{"compound": "SbEt3 adsorbed on hydroxylated α-Al2O3(0001), with 15.3 bridging OH per nm²", "system": "coverage 0.73 per nm², intact", "method": "r2SCAN+rVV10", "E_def,surf [eV]": 0.03, "adsorbate preparation energy [eV]": 0.03, "interaction energy between the deformed adsorbate and the deformed surface [eV]": -0.77, "adsorption energy contribution from nonlocal vdW correlation [eV]": -0.43}
{"compound": "AlMeCl2 adsorbed on β-Si3N4(0001) with 6.0 NH2 and 6.0 NH per nm²", "system": "coverage 0.67 per nm², intact", "method": "r2SCAN+rVV10", "E_def,surf [eV]": 0.55, "adsorbate preparation energy [eV]": 0.54, "interaction energy between the deformed adsorbate and the deformed surface [eV]": -3.17, "adsorption energy contribution from nonlocal vdW correlation [eV]": -0.32}
{"compound": "CF2 adsorbate on clean α-quartz SiO2(0001), siloxane-terminated", "system": "coverage 0.70 per nm², intact", "method": "r2SCAN+rVV10", "E_def,surf [eV]": 0.00, "adsorbate preparation energy [eV]": 0.00, "interaction energy between the deformed adsorbate and the deformed surface [eV]": -0.20, "adsorption energy contribution from nonlocal vdW correlation [eV]": -0.12, "zero-point energy change upon adsorption (ΔZPE) [eV]": 0.02, "maximum harmonic frequency of the adsorbate [cm^-1]": 1210}
{"compound": "PH3 on chlorinated m-HfO2(-111) with 2.3 on-top and 6.9 bridge-bonded Cl per nm²", "system": "coverage 0.76 per nm², intact", "method": "r2SCAN+rVV10", "E_def,surf [eV]": 0.01, "adsorbate preparation energy [eV]": 0.00, "interaction energy between the deformed adsorbate and the deformed surface [eV]": -0.24, "adsorption energy contribution from nonlocal vdW correlation [eV]": -0.13, "zero-point energy change upon adsorption (ΔZPE) [eV]": 0.03, "maximum harmonic frequency of the adsorbate [cm^-1]": 2416}
{"compound": "H2S on TiN(111) capped by 1 ML F in the N lattice sites of the next layer", "system": "coverage 1.08 per nm², intact", "method": "r2SCAN+rVV10", "remark": "an idealized termination", "E_def,surf [eV]": 0.00, "adsorbate preparation energy [eV]": 0.00, "interaction energy between the deformed adsorbate and the deformed surface [eV]": -0.16, "adsorption energy contribution from nonlocal vdW correlation [eV]": -0.11, "zero-point energy change upon adsorption (ΔZPE) [eV]": 0.03, "maximum harmonic frequency of the adsorbate [cm^-1]": 2709}
{"compound": "N2O on the 0.25 ML hcp-O (2×2) precovered Ru(0001) surface", "system": "coverage 0.99 per nm², intact", "method": "r2SCAN+rVV10", "remark": "at best metastable, as a reacted form is lower in r2SCAN+rVV10", "E_def,surf [eV]": 0.04, "adsorbate preparation energy [eV]": 0.00, "interaction energy between the deformed adsorbate and the deformed surface [eV]": -0.91, "adsorption energy contribution from nonlocal vdW correlation [eV]": -0.21, "zero-point energy change upon adsorption (ΔZPE) [eV]": 0.02, "maximum harmonic frequency of the adsorbate [cm^-1]": 2380}
{"compound": "HCHO on OH/H-terminated Si(100)-(2×1), one of each per dimer, with the OH groups all on one side of the dimer row", "system": "coverage 0.85 per nm², intact", "method": "r2SCAN+rVV10", "remark": "at best metastable, as a reacted form is lower in r2SCAN+rVV10", "E_def,surf [eV]": 0.08, "adsorbate preparation energy [eV]": 0.01, "interaction energy between the deformed adsorbate and the deformed surface [eV]": -0.63, "adsorption energy contribution from nonlocal vdW correlation [eV]": -0.13, "zero-point energy change upon adsorption (ΔZPE) [eV]": 0.07, "maximum harmonic frequency of the adsorbate [cm^-1]": 2990}
{"compound": "EtOH adsorbed on fluorinated rutile SnO2(110), with 4.7 terminal F and 4.7 bridging F per nm²", "system": "coverage 0.78 per nm², intact", "method": "r2SCAN+rVV10", "E_def,surf [eV]": 0.92, "adsorbate preparation energy [eV]": 0.07, "interaction energy between the deformed adsorbate and the deformed surface [eV]": -1.95, "adsorption energy contribution from nonlocal vdW correlation [eV]": -0.27}